Computed values

HSE06 run on interstitial Ga near the interface of amorphous SiO2 on amorphous InGaZnO4 (model 2), 0.5 Å into the amorphous InGaZnO4 from interface 2, bonded to 5 O at charge +3, bonded to 1 In + 3 O at charge +1, Fermi level at the VBM of amorphous InGaZnO4, against α-Ga (remark: one site in one model; includes a wider rearrangement of the stack; the defect moves or rebonds away from this site; its depth differs with its charge; a hybrid's energy for a metal is a doubtful reference; not checked against measurements) finished: E^f (q = +3) = -8.25 eV
HISS run on interstitial H near the interface of SiO2 on GaN(1-100), 1.9 Å into the amorphous SiO2 from interface 2, bonded to 1 O at charge +1, bonded to 1 Si at charge -1, Fermi level at the VBM of GaN, against H2 molecules (remark: one site in one model; its depth differs with its charge; not checked against measurements) finished: E^f (q = -1) = 4.18 eV
r2SCAN run on interstitial hydrogen near the interface between HfO2 and Ge(001), 1.2 Å into the Ge from interface 2, the lower (001) face of Ge against HfO2, bonded to 1 O at charge +1, bonded to 1 O at charge -1, Fermi level at the VBM of Ge, against H2 molecules (remark: one site in one model; includes a wider rearrangement of the stack; the H stays a proton, with its electrons on the stack's own atoms; its depth differs with its charge; not checked against measurements) finished: E^f (q = -1) = 0.81 eV
HISS run on Ga vacancy near the interface of SiO2 on the polar faces of Al0.25Ga0.75N, 3.2 Å into the Al0.25Ga0.75N from interface 1, the metal face, (0001), of Al0.25Ga0.75N against SiO2, at a site bonded to 4 N, Fermi level at the VBM of Al0.25Ga0.75N, against α-Ga (remark: one site in one model; a hybrid's energy for a metal is a doubtful reference; not checked against measurements) finished: E^f (q = 0) = 7.74 eV, E^f (q = -1) = 9.77 eV, E^f (q = -2) = 12.21 eV
optB88-vdW//rev-vdW-DF2 run on Al(CH3CH(CH2)CH3)2Cp adsorbed on Al/Cu-terminated θ-CuAl2(101) (remark: the same calculation in rev-vdW-DF2 missed its lab check) finished: E_form vs. Al(CH3CH(CH2)CH3)2Cp(g) = -1.57 eV, formation energy relative to Al(s), CH4(g) and H2(g) = 9.09 eV
r2SCAN run on a Ga vacancy near the interface of pseudomorphic Al0.25Ga0.75N on GaN(0001), 4.2 Å into the Al0.25Ga0.75N from interface 1, the Ga face, (0001), of GaN against Al0.25Ga0.75N, at a site bonded to 4 N, Fermi level at the VBM of GaN, against α-Ga (remark: one site in one model; a broken-symmetry spin state; not checked against measurements) finished: E^f (q = +1) = 7.42 eV
DD-PBE0 run on missing oxygen atom in amorphous In-Si-Zn oxide with In, Si and Zn in the atomic ratio 3:1:2, mean over sites, Fermi level at the conduction band minimum, against ½O2 (remark: a learned potential made the glass; not checked against measurements) finished: defect formation energy E^f[X^q] for q = +2 = 3.86 eV
rev-vdW-DF2 run on SiH2Cl on silicon-terminated tetragonal MoSi2(112) with a pre-existing (CH3)3CN coverage of 2.4 per nm², 1.65 nm² cell (remark: this method missed its lab check on clean surfaces) finished: formation energy (gas-phase references: SiH4, HCl, H2) = -1.34 eV
optB88-vdW//rev-vdW-DF2 run on HCO on CH2CHCH2-precovered Ir(111) (2.9 CH2CHCH2/nm²), 1.03 nm² cell (remark: the same calculation in rev-vdW-DF2 missed its lab check on clean surfaces) finished: formation energy (gas-phase references: CH4, H2O, H2) = 1.16 eV, E_ads − E_ads(clean surface), positive if weaker = 0.07 eV
r2SCAN run on near-interface La_Al in an a-Al2O3/a-InGaZnO4 stack, 0.7 Å into the amorphous InGaZnO4 from interface 2, at a site bonded to 4 O, Fermi level at the VBM of amorphous InGaZnO4, against double hcp La and fcc Al (remark: one site in one model; includes a wider rearrangement of the stack; not checked against measurements) finished: E^f (q = 0) = 0.22 eV
r²SCAN+rVV10//rev-vdW-DF2 run on cyclo[C(CH2CH3)CH2CH2CH2CH2] adsorbed on Al/Ru-terminated RuAl(110) (remark: the same calculation in rev-vdW-DF2 missed its lab check; some starts fell apart, so it may be short-lived; the slab's lower magnetic state isn't used) finished: formation energy referenced to gas-phase CH4 and H2 = 5.01 eV
r2SCAN run on near-interface N_O in an a-Al2O3/a-InGa3Zn2O8 stack, 6.3 Å into the amorphous InGa3Zn2O8 from interface 1, at a site bonded to 1 Ga + 2 In + 1 Zn, Fermi level at the VBM of amorphous InGa3Zn2O8, against N2 molecules and O2 molecules (remark: one site in one model; not checked against measurements) finished: E^f (q = 0) = 4.70 eV, E^f (q = -1) = 6.01 eV
r2SCAN run on near-interface Ga_Hf in an a-HfO2/a-InGa3Zn2O8 stack, 5.8 Å into the amorphous HfO2 from interface 2, at a site bonded to 7 O, Fermi level at the VBM of amorphous InGa3Zn2O8, against α-Ga and hcp Hf (remark: one site in one model; not checked against measurements) finished: E^f (q = +1) = 6.73 eV, E^f (q = 0) = 7.46 eV
r²SCAN+rVV10//rev-vdW-DF2 run on Hf(HCl)CpNCl2 adsorbed on Hf/N-terminated HfN(100) (remark: the same calculation in rev-vdW-DF2 missed its lab check; an adsorbate's ring lies on the surface, and has nearly left its metal; some starts fell apart, so it may be short-lived) finished: formation energy E_f with respect to solid hafnium and gaseous CH4, HCl, NH3 and H2 = -2.32 eV
optB88-vdW//rev-vdW-DF2 run on Rh(CH2CHCH2)2 on I-precovered Rh(111) (3.8 I/nm²), 1.57 nm² cell (remark: the same calculation in rev-vdW-DF2 missed its lab check on clean surfaces) finished: formation energy relative to Rh(s), CH4(g) and H2(g) = 5.44 eV
HISS run on hydrogen interstitial close to the amorphous Al2O3/amorphous SiO2 interface, 2.6 Å into the amorphous Al2O3 from interface 1, bonded to 1 O at charge +1, bonded to 2 Al at charge -1, Fermi level at the VBM of amorphous Al2O3, against H2 molecules (remark: one site in one model; its depth differs with its charge; not checked against measurements) finished: E^f (q = -1) = 4.84 eV
RPBE//rev-vdW-DF2 run on Ru(PF3)4 on I-precovered Ru(0001) (2.5 I/nm²), 1.59 nm² cell (remark: the same calculation in rev-vdW-DF2 missed its lab check on clean surfaces; an adsorbed state may be short-lived; the layer has a lower arrangement that the search missed; the search may have missed a lower arrangement of the layer) finished: formation energy taking Ru(s), HF(g), PH3(g) and H2(g) as the reference states = -5.03 eV
HSE06 (relaxed in HSE06) run on fluorine interstitial defect in a-Ga-Zn-O, Ga/Zn = 5/1, at a site where it rests at charge -1 as a fluoride ion, with F bonded to Ga at 1.94 Å, Ga at 1.95 Å, Fermi level at the conduction band minimum, against ½F2 (remark: a learned potential made the glass; not checked against measurements; one site in one model) finished: defect formation energy E^f[X^q] for q = -1 = -3.49 eV
r2SCAN run on interstitial O near the interface of monoclinic HfO2(001) on amorphous SiO2, 0.3 Å into the monoclinic HfO2 from interface 2, bonded to 2 Si at charge +2, bonded to 2 Si at charge -2, Fermi level at the VBM of monoclinic HfO2, against O2 molecules (remark: one site in one model; the defect moves or rebonds away from this site; not checked against measurements) finished: E^f (q = +2) = -0.15 eV, E^f (q = 0) = 0.79 eV, E^f (q = -1) = 2.59 eV, E^f (q = -2) = 4.08 eV
HSE06+D3(BJ) run on W vacancy (V_W) close to the interface between h-BN and the underlying monolayer WSe2, 3.2 Å into the monolayer WSe2 from interface 2, at a site bonded to 6 Se, Fermi level at the VBM of monolayer WSe2, against bcc W (remark: one site in one model; includes a wider rearrangement of the stack; the carrier is trapped on other atoms nearby; not converged with the cell's size; a hybrid's energy for a metal is a doubtful reference; not checked against measurements) finished: E^f (q = -1) = 6.81 eV, E^f (q = -2) = 8.03 eV, E^f (q = -3) = 9.92 eV
r2SCAN run on indium interstitial close to the amorphous HfO2/amorphous InGaZn4O7 interface, 0.4 Å into the amorphous HfO2 from interface 1, bonded to 4 O at charge +3, bonded to 3 O at charge +1, Fermi level at the VBM of amorphous InGaZn4O7, against tetragonal In (remark: one site in one model; includes a wider rearrangement of the stack; the defect moves or rebonds away from this site; not converged with the cell's size; not checked against measurements) finished: E^f (q = +2) = -1.45 eV, E^f (q = +1) = 0.36 eV
r2SCAN run on H_i near the SiO2/Si0.75Ge0.25(001) interface, Si0.75Ge0.25 coherently strained to Si, 0.9 Å into the amorphous SiO2 from interface 2, bonded to 1 O at charge +1, bonded to 1 Si at charge -1, Fermi level at the VBM of Si0.75Ge0.25, against H2 molecules (remark: one site in one model; not checked against measurements) finished: E^f (q = +1) = 1.01 eV
HSE06 run on interstitial hydrogen near the interface between Si2N2O and Si(001), 4.5 Å into the amorphous Si2N2O from interface 2, bonded to 1 N at charge +1, bonded to 1 N at charge -1, Fermi level at the VBM of Si, against H2 molecules (remark: one site in one model; its depth differs with its charge; not checked against measurements) finished: E^f (q = +1) = -1.40 eV
rev-vdW-DF2 run on NiO(iPr-dad) adsorbed on Ni(111), iPr-dad: 1,4-diisopropyl-1,4-diazabutadiene (remark: this method missed its lab check) finished: formation energy E_f with respect to solid nickel and gaseous CH4, NH3, H2O and H2 = 6.08 eV